Calculations on the (001) surface of Na2S (space group Pnma) (12.5 Å film) with DFT-PBE yield an E_vac − E_VBM of 3.94 eV.

Calculations on a Bi_{W} center (next to 3 S and 3 Se) in W₂SSe₃ (space group P3m1, #156) (1 out of 8) with r2SCAN+D3(BJ) yield an a of 3.373 angstrom, a c of 12.75 angstrom, an average distance from the impurity site to the 6 nearest atoms of 2.693 angstrom and a relative change in volume per atom of 5.463 %.

With SevenNet-0+D3(BJ) (machine-learned potential), we obtain for BiLiO₃ (space group R3̄c, #167) an E_f of -1.30 eV atom⁻¹.

Calculations on the (11-20) surface of δ-WN (space group P-6m2) (11.5 Å film) with DFT-PBE yield a work function φ of 4.46 eV. In the lab, WN (phase not stated) shows a work function of 5 eV.